- an antiparallel bilayer of ZrS2 on GaSe in AbbA BaC stacking, sites lettered from the bottom, anions in capitals, strained to a common lattice: rev-vdW-DF2 (remark: not checked against measurements) calculated bandgap 0.63 eV